Relaxed structures from a DFT study of Si at the Σ11 (332)[1-10] symmetric tilt grain boundary in fcc Al

They can include metastable forms and reference structures, such as a clean host or a free molecule. Learned potentials proposed many of the starting structures, and made any amorphous part.

A periodic cell (Al203Si), relaxed in r2SCAN with the first 30 atoms held:
204
Lattice="8.4739 0 0 0 13.2488 0 0 0 29.6866" pbc="T T T"
Al 0.706 9.904 0.593
Al 3.531 9.904 0.593
Al 6.355 9.904 0.593
Al 2.118 12.326 0.633
Al 4.943 12.326 0.633
Al 7.768 12.326 0.633
Al 0.706 1.39 1.273
Al 3.531 1.39 1.273
Al 6.355 1.39 1.273
Al 2.118 3.898 1.685
Al 4.943 3.898 1.685
Al 7.768 3.898 1.685
Al 0.706 6.35 1.852
Al 3.531 6.35 1.852
Al 6.355 6.35 1.852
Al 0.706 12.974 27.834
Al 3.531 12.974 27.834
Al 6.355 12.974 27.834
Al 2.118 10.523 28.001
Al 4.943 10.523 28.001
Al 7.768 10.523 28.001
Al 0.706 8.014 28.413
Al 3.531 8.014 28.413
Al 6.355 8.014 28.413
Al 0.706 3.279 29.094
Al 3.531 3.279 29.094
Al 6.355 3.279 29.094
Al 2.118 5.701 29.053
Al 4.943 5.701 29.053
Al 7.768 5.701 29.053
Al 2.124 8.667 2.564
Al 4.949 8.668 2.564
Al 7.775 8.666 2.563
Al 0.711 11.176 2.967
Al 3.536 11.176 2.968
Al 6.361 11.176 2.969
Al 2.123 0.278 3.394
Al 4.949 0.278 3.393
Al 7.772 0.278 3.393
Al 0.717 2.695 3.806
Al 3.542 2.696 3.806
Al 6.367 2.694 3.806
Al 2.135 5.133 4.164
Al 4.96 5.132 4.165
Al 7.783 5.131 4.167
Al 0.719 7.491 4.649
Al 3.545 7.49 4.65
Al 6.369 7.49 4.65
Al 2.13 9.923 5.08
Al 4.955 9.923 5.079
Al 7.78 9.923 5.079
Al 0.722 12.33 5.542
Al 3.547 12.33 5.542
Al 6.371 12.33 5.543
Al 2.134 1.499 5.937
Al 4.96 1.498 5.936
Al 7.783 1.498 5.937
Al 0.725 3.906 6.346
Al 3.551 3.906 6.348
Al 6.375 3.907 6.345
Al 2.146 6.3 6.771
Al 4.968 6.301 6.776
Al 7.794 6.301 6.774
Al 0.735 8.717 7.195
Al 3.558 8.716 7.194
Al 6.384 8.717 7.199
Al 2.143 11.115 7.658
Al 4.967 11.118 7.662
Al 7.793 11.118 7.662
Al 0.731 0.285 8.078
Al 3.556 0.285 8.078
Al 6.381 0.286 8.079
Al 2.151 2.679 8.504
Al 4.974 2.68 8.504
Al 7.8 2.679 8.505
Al 0.744 5.091 8.916
Al 3.566 5.089 8.915
Al 6.392 5.088 8.916
Al 2.154 7.504 9.3
Al 4.977 7.504 9.312
Al 7.807 7.504 9.311
Al 0.753 9.905 9.778
Al 3.565 9.907 9.78
Al 6.395 9.909 9.778
Al 2.157 12.341 10.2
Al 4.983 12.344 10.203
Al 7.806 12.343 10.202
Al 0.742 1.45 10.682
Al 3.568 1.451 10.682
Al 6.391 1.452 10.684
Al 2.159 3.895 11.04
Al 4.984 3.895 11.038
Al 7.809 3.894 11.039
Al 0.764 6.325 11.463
Al 3.569 6.323 11.464
Al 6.403 6.311 11.457
Si 2.164 8.639 11.8
Al 4.973 8.658 11.878
Al 7.83 8.657 11.875
Al 0.754 11.169 12.286
Al 3.579 11.169 12.288
Al 6.404 11.164 12.289
Al 2.172 0.234 13.01
Al 4.997 0.227 13.008
Al 7.821 0.227 13.01
Al 0.759 2.682 13.156
Al 3.585 2.683 13.156
Al 6.411 2.68 13.156
Al 2.171 5.177 13.572
Al 4.997 5.178 13.565
Al 7.819 5.177 13.565
Al 0.757 7.47 14.225
Al 3.595 7.47 14.23
Al 6.414 7.494 14.198
Al 2.174 9.84 14.175
Al 4.992 9.906 14.243
Al 7.832 9.905 14.243
Al 2.174 3.281 15.437
Al 4.998 3.285 15.435
Al 7.823 3.285 15.435
Al 0.761 0.863 15.481
Al 3.585 0.864 15.482
Al 6.411 0.868 15.477
Al 2.167 11.772 16.071
Al 4.994 11.797 16.104
Al 7.816 11.798 16.105
Al 0.766 9.3 16.517
Al 3.576 9.298 16.516
Al 6.408 9.294 16.52
Al 2.171 6.843 16.697
Al 4.995 6.842 16.676
Al 7.82 6.842 16.674
Al 0.752 4.525 17.403
Al 3.577 4.526 17.404
Al 6.401 4.53 17.399
Al 2.166 2.016 17.81
Al 4.991 2.017 17.808
Al 7.816 2.016 17.808
Al 0.757 12.91 18.215
Al 3.574 12.91 18.216
Al 6.402 12.915 18.226
Al 2.157 10.501 18.638
Al 4.983 10.498 18.637
Al 7.809 10.498 18.638
Al 0.739 8.067 18.998
Al 3.566 8.065 18.999
Al 6.389 8.064 19
Al 2.156 5.709 19.486
Al 4.98 5.709 19.486
Al 7.804 5.709 19.485
Al 0.746 3.273 19.916
Al 3.571 3.273 19.916
Al 6.395 3.272 19.915
Al 2.155 0.864 20.373
Al 4.978 0.864 20.373
Al 7.806 0.863 20.373
Al 0.741 11.698 20.767
Al 3.567 11.697 20.768
Al 6.391 11.697 20.768
Al 2.15 9.292 21.178
Al 4.973 9.293 21.178
Al 7.8 9.292 21.178
Al 0.73 6.901 21.609
Al 3.555 6.901 21.609
Al 6.38 6.901 21.61
Al 2.143 4.486 22.03
Al 4.968 4.486 22.03
Al 7.792 4.486 22.031
Al 0.735 2.079 22.491
Al 3.559 2.08 22.491
Al 6.384 2.079 22.491
Al 2.145 12.912 22.912
Al 4.97 12.913 22.912
Al 7.795 12.913 22.912
Al 0.726 10.521 23.339
Al 3.55 10.521 23.338
Al 6.375 10.522 23.34
Al 2.135 8.117 23.75
Al 4.959 8.117 23.75
Al 7.784 8.116 23.75
Al 0.722 5.7 24.146
Al 3.547 5.7 24.146
Al 6.371 5.7 24.146
Al 2.131 3.293 24.607
Al 4.956 3.292 24.607
Al 7.781 3.293 24.608
Al 0.721 0.859 25.037
Al 3.546 0.858 25.037
Al 6.37 0.859 25.036
Al 2.136 11.748 25.518
Al 4.96 11.75 25.519
Al 7.785 11.75 25.519
Al 0.718 9.316 25.881
Al 3.541 9.316 25.881
Al 6.366 9.314 25.881
Al 2.124 6.899 26.294
Al 4.947 6.899 26.295
Al 7.773 6.899 26.294
Al 0.712 4.549 26.718
Al 3.536 4.55 26.718
Al 6.361 4.549 26.718
Al 2.125 2.041 27.122
Al 4.951 2.041 27.122
Al 7.774 2.041 27.122

A periodic cell (Al203Si), relaxed in r2SCAN with the first 30 atoms held:
204
Lattice="8.4739 0 0 0 13.2488 0 0 0 29.6866" pbc="T T T"
Al 0.706 9.904 0.593
Al 3.531 9.904 0.593
Al 6.355 9.904 0.593
Al 2.118 12.326 0.633
Al 4.943 12.326 0.633
Al 7.768 12.326 0.633
Al 0.706 1.39 1.273
Al 3.531 1.39 1.273
Al 6.355 1.39 1.273
Al 2.118 3.898 1.685
Al 4.943 3.898 1.685
Al 7.768 3.898 1.685
Al 0.706 6.35 1.852
Al 3.531 6.35 1.852
Al 6.355 6.35 1.852
Al 0.706 12.974 27.834
Al 3.531 12.974 27.834
Al 6.355 12.974 27.834
Al 2.118 10.523 28.001
Al 4.943 10.523 28.001
Al 7.768 10.523 28.001
Al 0.706 8.014 28.413
Al 3.531 8.014 28.413
Al 6.355 8.014 28.413
Al 0.706 3.279 29.094
Al 3.531 3.279 29.094
Al 6.355 3.279 29.094
Al 2.118 5.701 29.053
Al 4.943 5.701 29.053
Al 7.768 5.701 29.053
Al 2.125 8.668 2.564
Al 4.95 8.668 2.565
Al 7.774 8.669 2.564
Al 0.713 11.178 2.969
Al 3.536 11.178 2.968
Al 6.361 11.178 2.967
Al 2.124 0.281 3.393
Al 4.947 0.28 3.392
Al 7.773 0.28 3.393
Al 0.717 2.696 3.806
Al 3.541 2.696 3.806
Al 6.367 2.696 3.807
Al 2.136 5.131 4.165
Al 4.96 5.131 4.166
Al 7.785 5.132 4.166
Al 0.721 7.49 4.651
Al 3.546 7.49 4.651
Al 6.37 7.49 4.651
Al 2.131 9.927 5.079
Al 4.956 9.925 5.079
Al 7.78 9.926 5.08
Al 0.722 12.335 5.542
Al 3.547 12.334 5.541
Al 6.371 12.333 5.542
Al 2.135 1.502 5.937
Al 4.958 1.501 5.936
Al 7.784 1.502 5.937
Al 0.725 3.907 6.346
Al 3.55 3.906 6.348
Al 6.376 3.907 6.347
Al 2.145 6.299 6.774
Al 4.969 6.3 6.775
Al 7.794 6.299 6.774
Al 0.735 8.718 7.196
Al 3.56 8.718 7.196
Al 6.384 8.717 7.197
Al 2.144 11.124 7.66
Al 4.968 11.123 7.657
Al 7.792 11.123 7.658
Al 0.733 0.292 8.081
Al 3.555 0.291 8.08
Al 6.382 0.291 8.079
Al 2.149 2.681 8.51
Al 4.976 2.683 8.508
Al 7.803 2.683 8.509
Al 0.742 5.085 8.913
Al 3.566 5.087 8.919
Al 6.394 5.086 8.918
Al 2.155 7.503 9.31
Al 4.98 7.503 9.312
Al 7.804 7.503 9.309
Al 0.748 9.915 9.771
Al 3.571 9.916 9.771
Al 6.397 9.916 9.772
Al 4.983 12.349 10.203
Al 2.157 12.351 10.203
Al 7.807 12.352 10.204
Al 0.742 1.462 10.697
Al 3.569 1.457 10.685
Al 6.393 1.457 10.684
Al 4.982 3.897 11.043
Al 2.153 3.89 11.054
Al 7.815 3.889 11.051
Al 0.755 6.306 11.459
Al 3.579 6.307 11.462
Al 6.403 6.308 11.46
Al 2.166 8.659 11.874
Al 4.992 8.663 11.872
Al 7.818 8.659 11.874
Al 0.753 11.18 12.29
Al 3.579 11.176 12.289
Al 6.404 11.177 12.288
Al 4.997 0.243 13.006
Al 2.165 0.254 13.011
Al 7.829 0.259 13.008
Si 0.763 2.66 13.117
Al 3.572 2.697 13.154
Al 6.421 2.695 13.152
Al 2.164 5.186 13.583
Al 4.996 5.195 13.581
Al 7.824 5.186 13.579
Al 0.762 7.506 14.207
Al 3.587 7.506 14.197
Al 6.413 7.506 14.2
Al 2.174 9.921 14.249
Al 4.999 9.92 14.248
Al 7.824 9.921 14.249
Al 2.149 3.267 15.402
Al 4.995 3.281 15.425
Al 7.848 3.264 15.4
Al 0.761 0.846 15.492
Al 3.582 0.868 15.473
Al 6.414 0.87 15.474
Al 2.171 11.793 16.13
Al 4.991 11.805 16.117
Al 7.813 11.794 16.129
Al 0.759 9.299 16.528
Al 3.586 9.296 16.526
Al 6.406 9.296 16.525
Al 2.171 6.843 16.669
Al 4.997 6.835 16.663
Al 7.82 6.844 16.674
Al 0.751 4.523 17.379
Al 3.57 4.519 17.384
Al 6.41 4.519 17.385
Al 2.166 2.024 17.803
Al 4.99 2.019 17.802
Al 7.814 2.024 17.801
Al 0.753 12.923 18.234
Al 3.578 12.921 18.233
Al 6.4 12.922 18.235
Al 2.159 10.502 18.648
Al 4.983 10.502 18.646
Al 7.808 10.502 18.648
Al 0.741 8.064 18.999
Al 3.566 8.063 18.997
Al 6.389 8.062 18.997
Al 2.155 5.705 19.476
Al 4.981 5.705 19.469
Al 7.806 5.704 19.476
Al 0.745 3.276 19.91
Al 3.569 3.273 19.909
Al 6.396 3.274 19.908
Al 2.155 0.871 20.377
Al 4.978 0.87 20.379
Al 7.803 0.87 20.377
Al 0.742 11.7 20.775
Al 3.567 11.701 20.774
Al 6.391 11.7 20.774
Al 2.15 9.29 21.182
Al 4.975 9.291 21.18
Al 7.799 9.29 21.181
Al 0.731 6.898 21.605
Al 3.557 6.898 21.604
Al 6.38 6.898 21.603
Al 2.143 4.485 22.026
Al 4.967 4.487 22.022
Al 7.791 4.485 22.025
Al 0.734 2.085 22.49
Al 3.558 2.084 22.491
Al 6.384 2.084 22.491
Al 2.145 12.917 22.914
Al 4.97 12.917 22.914
Al 7.794 12.917 22.914
Al 0.726 10.522 23.341
Al 3.551 10.522 23.342
Al 6.375 10.522 23.342
Al 2.135 8.115 23.749
Al 4.96 8.115 23.75
Al 7.783 8.115 23.749
Al 0.723 5.698 24.144
Al 3.547 5.699 24.143
Al 6.372 5.699 24.143
Al 2.13 3.296 24.606
Al 4.956 3.295 24.607
Al 7.781 3.295 24.606
Al 0.721 0.861 25.037
Al 3.545 0.861 25.036
Al 6.37 0.861 25.037
Al 2.136 11.751 25.52
Al 4.96 11.751 25.52
Al 7.784 11.751 25.52
Al 0.717 9.315 25.88
Al 3.542 9.315 25.881
Al 6.366 9.315 25.881
Al 2.123 6.898 26.294
Al 4.948 6.898 26.294
Al 7.772 6.898 26.294
Al 0.711 4.548 26.717
Al 3.536 4.549 26.718
Al 6.362 4.549 26.718
Al 2.125 2.043 27.122
Al 4.95 2.043 27.122
Al 7.775 2.042 27.123

A periodic cell (Al203Si), relaxed in r2SCAN with the first 30 atoms held:
204
Lattice="8.4739 0 0 0 13.2488 0 0 0 29.6866" pbc="T T T"
Al 0.706 9.904 0.593
Al 3.531 9.904 0.593
Al 6.355 9.904 0.593
Al 2.118 12.326 0.633
Al 4.943 12.326 0.633
Al 7.768 12.326 0.633
Al 0.706 1.39 1.273
Al 3.531 1.39 1.273
Al 6.355 1.39 1.273
Al 2.118 3.898 1.685
Al 4.943 3.898 1.685
Al 7.768 3.898 1.685
Al 0.706 6.35 1.852
Al 3.531 6.35 1.852
Al 6.355 6.35 1.852
Al 0.706 12.974 27.834
Al 3.531 12.974 27.834
Al 6.355 12.974 27.834
Al 2.118 10.523 28.001
Al 4.943 10.523 28.001
Al 7.768 10.523 28.001
Al 0.706 8.014 28.413
Al 3.531 8.014 28.413
Al 6.355 8.014 28.413
Al 0.706 3.279 29.094
Al 3.531 3.279 29.094
Al 6.355 3.279 29.094
Al 2.118 5.701 29.053
Al 4.943 5.701 29.053
Al 7.768 5.701 29.053
Al 2.125 8.665 2.562
Al 4.95 8.666 2.565
Al 7.774 8.666 2.563
Al 0.711 11.173 2.969
Al 3.536 11.173 2.968
Al 6.359 11.173 2.969
Al 2.123 0.274 3.392
Al 4.948 0.273 3.392
Al 7.772 0.273 3.392
Al 0.717 2.691 3.805
Al 3.542 2.691 3.805
Al 6.366 2.69 3.805
Al 2.135 5.125 4.166
Al 4.959 5.126 4.164
Al 7.783 5.125 4.166
Al 0.72 7.483 4.646
Al 3.546 7.482 4.647
Al 6.369 7.482 4.647
Al 2.129 9.917 5.08
Al 4.954 9.917 5.08
Al 7.779 9.917 5.08
Al 0.721 12.322 5.541
Al 3.547 12.323 5.543
Al 6.371 12.322 5.544
Al 2.135 1.49 5.936
Al 4.959 1.49 5.935
Al 7.783 1.49 5.936
Al 0.727 3.899 6.346
Al 3.549 3.898 6.345
Al 6.375 3.898 6.344
Al 2.142 6.29 6.768
Al 4.969 6.291 6.769
Al 7.795 6.291 6.77
Al 0.734 8.704 7.194
Al 3.557 8.705 7.193
Al 6.384 8.704 7.194
Al 2.141 11.107 7.66
Al 4.966 11.107 7.663
Al 7.79 11.107 7.661
Al 0.73 0.272 8.077
Al 3.555 0.277 8.08
Al 6.38 0.275 8.08
Al 2.148 2.666 8.503
Al 4.975 2.666 8.503
Al 7.802 2.668 8.503
Al 0.741 5.082 8.916
Al 3.565 5.075 8.908
Al 6.393 5.074 8.907
Al 2.153 7.487 9.307
Al 4.977 7.492 9.301
Al 7.806 7.487 9.305
Al 0.745 9.891 9.773
Al 3.568 9.893 9.775
Al 6.396 9.893 9.774
Al 2.157 12.33 10.204
Al 4.98 12.332 10.206
Al 7.805 12.329 10.204
Al 0.741 1.437 10.683
Al 3.563 1.443 10.684
Al 6.39 1.441 10.687
Al 2.158 3.886 11.03
Al 4.984 3.873 11.035
Al 7.812 3.885 11.029
Si 0.753 6.31 11.403
Al 3.577 6.289 11.438
Al 6.402 6.288 11.435
Al 2.151 8.608 11.882
Al 4.991 8.638 11.873
Al 7.825 8.609 11.88
Al 0.753 11.148 12.287
Al 3.577 11.146 12.284
Al 6.405 11.148 12.284
Al 2.171 0.22 13.018
Al 4.997 0.217 13.016
Al 7.821 0.219 13.017
Al 0.761 2.688 13.152
Al 3.584 2.679 13.156
Al 6.411 2.68 13.156
Al 2.14 5.198 13.519
Al 7.844 5.2 13.52
Al 4.994 5.183 13.557
Al 3.58 7.485 14.203
Al 6.417 7.484 14.207
Al 2.172 9.905 14.247
Al 4.998 9.903 14.246
Al 7.825 9.906 14.247
Al 0.762 7.488 14.259
Al 2.177 3.318 15.425
Al 5 3.306 15.432
Al 7.823 3.319 15.425
Al 0.763 0.893 15.483
Al 3.585 0.892 15.482
Al 6.412 0.891 15.479
Al 2.168 11.819 16.1
Al 4.993 11.818 16.096
Al 7.816 11.819 16.101
Al 0.758 9.317 16.53
Al 3.585 9.313 16.525
Al 6.406 9.312 16.524
Al 2.174 6.863 16.703
Al 4.995 6.855 16.675
Al 7.817 6.863 16.703
Al 0.754 4.545 17.399
Al 3.578 4.544 17.402
Al 6.402 4.545 17.401
Al 2.167 2.039 17.802
Al 4.992 2.035 17.808
Al 7.816 2.039 17.802
Al 0.754 12.933 18.223
Al 3.579 12.932 18.223
Al 6.402 12.932 18.223
Al 2.16 10.518 18.644
Al 4.984 10.518 18.638
Al 7.808 10.518 18.643
Al 0.741 8.08 19.005
Al 3.567 8.079 19.004
Al 6.39 8.079 19.002
Al 2.156 5.722 19.488
Al 4.981 5.723 19.486
Al 7.806 5.721 19.488
Al 0.747 3.288 19.914
Al 3.57 3.288 19.915
Al 6.395 3.288 19.915
Al 2.155 0.879 20.374
Al 4.979 0.879 20.375
Al 7.804 0.88 20.373
Al 0.741 11.714 20.772
Al 3.567 11.713 20.771
Al 6.391 11.713 20.771
Al 2.15 9.305 21.182
Al 4.974 9.306 21.18
Al 7.798 9.305 21.182
Al 0.732 6.912 21.61
Al 3.556 6.912 21.61
Al 6.38 6.912 21.611
Al 2.143 4.496 22.032
Al 4.968 4.496 22.031
Al 7.792 4.497 22.031
Al 0.735 2.092 22.491
Al 3.559 2.091 22.492
Al 6.384 2.091 22.492
Al 2.146 12.924 22.911
Al 4.971 12.923 22.914
Al 7.795 12.924 22.912
Al 0.726 10.531 23.341
Al 3.552 10.531 23.34
Al 6.374 10.532 23.341
Al 2.134 8.125 23.752
Al 4.959 8.124 23.751
Al 7.783 8.125 23.751
Al 0.722 5.708 24.147
Al 3.547 5.709 24.147
Al 6.371 5.708 24.147
Al 2.132 3.301 24.608
Al 4.956 3.301 24.609
Al 7.781 3.301 24.608
Al 0.721 0.865 25.036
Al 3.546 0.865 25.037
Al 6.371 0.865 25.037
Al 2.137 11.756 25.52
Al 4.961 11.757 25.522
Al 7.784 11.756 25.52
Al 0.717 9.319 25.881
Al 3.542 9.32 25.881
Al 6.366 9.32 25.881
Al 2.124 6.903 26.294
Al 4.948 6.904 26.294
Al 7.773 6.904 26.295
Al 0.712 4.553 26.719
Al 3.536 4.553 26.72
Al 6.361 4.553 26.72
Al 2.126 2.043 27.122
Al 4.95 2.043 27.122
Al 7.774 2.043 27.122

A periodic cell (Al203Si), relaxed in r2SCAN with the first 30 atoms held:
204
Lattice="8.4739 0 0 0 13.2488 0 0 0 29.6866" pbc="T T T"
Al 0.706 9.904 0.593
Al 3.531 9.904 0.593
Al 6.355 9.904 0.593
Al 2.118 12.326 0.633
Al 4.943 12.326 0.633
Al 7.768 12.326 0.633
Al 0.706 1.39 1.273
Al 3.531 1.39 1.273
Al 6.355 1.39 1.273
Al 2.118 3.898 1.685
Al 4.943 3.898 1.685
Al 7.768 3.898 1.685
Al 0.706 6.35 1.852
Al 3.531 6.35 1.852
Al 6.355 6.35 1.852
Al 0.706 12.974 27.834
Al 3.531 12.974 27.834
Al 6.355 12.974 27.834
Al 2.118 10.523 28.001
Al 4.943 10.523 28.001
Al 7.768 10.523 28.001
Al 0.706 8.014 28.413
Al 3.531 8.014 28.413
Al 6.355 8.014 28.413
Al 0.706 3.279 29.094
Al 3.531 3.279 29.094
Al 6.355 3.279 29.094
Al 2.118 5.701 29.053
Al 4.943 5.701 29.053
Al 7.768 5.701 29.053
Al 2.126 8.668 2.565
Al 4.95 8.668 2.564
Al 7.775 8.667 2.563
Al 0.713 11.178 2.967
Al 3.538 11.179 2.966
Al 6.362 11.179 2.966
Al 2.124 0.279 3.392
Al 4.949 0.28 3.392
Al 7.774 0.279 3.391
Al 0.718 2.697 3.805
Al 3.543 2.696 3.804
Al 6.367 2.697 3.805
Al 2.136 5.133 4.165
Al 4.963 5.134 4.165
Al 7.785 5.133 4.165
Al 0.722 7.492 4.651
Al 3.547 7.493 4.65
Al 6.372 7.491 4.651
Al 2.132 9.927 5.077
Al 4.957 9.928 5.078
Al 7.781 9.927 5.079
Al 0.724 12.333 5.538
Al 3.55 12.333 5.539
Al 6.373 12.335 5.54
Al 2.136 1.502 5.931
Al 4.962 1.501 5.933
Al 7.785 1.502 5.933
Al 0.728 3.91 6.343
Al 3.552 3.91 6.343
Al 6.377 3.911 6.344
Al 2.147 6.302 6.771
Al 4.973 6.303 6.773
Al 7.797 6.303 6.774
Al 0.737 8.721 7.197
Al 3.563 8.72 7.198
Al 6.386 8.72 7.195
Al 2.146 11.124 7.654
Al 4.969 11.125 7.66
Al 7.795 11.126 7.659
Al 0.733 0.293 8.071
Al 3.559 0.293 8.069
Al 6.384 0.291 8.078
Al 2.153 2.684 8.498
Al 4.977 2.685 8.501
Al 7.803 2.685 8.501
Al 0.744 5.092 8.914
Al 3.568 5.092 8.914
Al 6.394 5.093 8.914
Al 2.157 7.505 9.308
Al 4.981 7.51 9.312
Al 7.806 7.509 9.311
Al 0.751 9.921 9.778
Al 3.574 9.92 9.777
Al 6.399 9.919 9.774
Al 2.159 12.349 10.181
Al 4.982 12.353 10.204
Al 7.812 12.353 10.204
Al 0.747 1.455 10.674
Al 3.569 1.456 10.674
Al 6.393 1.461 10.679
Al 2.163 3.893 11.04
Al 4.989 3.897 11.039
Al 7.812 3.897 11.039
Al 0.756 6.309 11.46
Al 3.583 6.311 11.462
Al 6.406 6.315 11.46
Al 2.168 8.664 11.871
Al 4.99 8.673 11.873
Al 7.821 8.674 11.873
Al 0.777 11.219 12.308
Al 3.563 11.217 12.308
Al 6.407 11.181 12.289
Si 2.181 0.305 12.91
Al 4.996 0.253 12.992
Al 7.83 0.254 12.991
Al 0.768 2.679 13.153
Al 3.581 2.68 13.153
Al 6.412 2.698 13.154
Al 2.173 5.192 13.584
Al 4.997 5.189 13.579
Al 7.821 5.189 13.578
Al 0.764 7.511 14.198
Al 3.591 7.511 14.199
Al 6.415 7.511 14.199
Al 5 9.931 14.246
Al 7.829 9.93 14.246
Al 2.178 9.916 14.254
Al 0.775 0.847 15.44
Al 3.565 0.848 15.436
Al 2.172 3.278 15.434
Al 4.994 3.276 15.432
Al 7.826 3.277 15.433
Al 6.408 0.867 15.47
Al 2.166 11.79 16.145
Al 4.987 11.807 16.119
Al 7.818 11.807 16.119
Al 0.759 9.292 16.528
Al 3.588 9.292 16.528
Al 6.41 9.295 16.521
Al 2.172 6.836 16.666
Al 4.998 6.837 16.666
Al 7.821 6.835 16.663
Al 0.751 4.522 17.398
Al 3.576 4.522 17.397
Al 6.402 4.522 17.394
Al 2.163 2.007 17.807
Al 4.985 2.005 17.799
Al 7.816 2.006 17.8
Al 0.75 12.912 18.243
Al 3.577 12.912 18.244
Al 6.401 12.912 18.234
Al 4.983 10.496 18.646
Al 7.806 10.495 18.646
Al 2.159 10.492 18.653
Al 0.74 8.056 18.998
Al 3.565 8.056 18.999
Al 6.39 8.058 18.996
Al 2.155 5.702 19.483
Al 4.981 5.703 19.481
Al 7.804 5.703 19.48
Al 0.743 3.267 19.913
Al 3.569 3.267 19.913
Al 6.394 3.268 19.909
Al 2.153 0.863 20.385
Al 4.978 0.863 20.381
Al 7.801 0.864 20.38
Al 0.741 11.695 20.776
Al 3.566 11.695 20.776
Al 6.391 11.695 20.777
Al 2.15 9.287 21.183
Al 4.974 9.287 21.181
Al 7.798 9.287 21.181
Al 0.731 6.895 21.608
Al 3.555 6.896 21.608
Al 6.38 6.896 21.608
Al 2.142 4.48 22.027
Al 4.967 4.481 22.027
Al 7.789 4.481 22.026
Al 0.731 2.079 22.494
Al 3.558 2.08 22.495
Al 6.382 2.079 22.494
Al 2.143 12.912 22.916
Al 4.968 12.913 22.917
Al 7.793 12.913 22.916
Al 0.725 10.519 23.343
Al 3.551 10.519 23.343
Al 6.375 10.52 23.342
Al 2.134 8.111 23.751
Al 4.959 8.111 23.752
Al 7.783 8.111 23.752
Al 0.721 5.696 24.145
Al 3.547 5.697 24.145
Al 6.371 5.697 24.144
Al 2.13 3.29 24.608
Al 4.955 3.292 24.608
Al 7.779 3.292 24.608
Al 0.72 0.858 25.039
Al 3.544 0.859 25.039
Al 6.369 0.858 25.04
Al 2.135 11.749 25.521
Al 4.959 11.749 25.52
Al 7.784 11.75 25.521
Al 0.717 9.313 25.881
Al 3.542 9.313 25.881
Al 6.366 9.313 25.882
Al 2.123 6.897 26.294
Al 4.948 6.897 26.295
Al 7.771 6.897 26.296
Al 0.71 4.548 26.718
Al 3.535 4.548 26.718
Al 6.36 4.549 26.719
Al 2.125 2.041 27.125
Al 4.949 2.041 27.123
Al 7.774 2.041 27.123
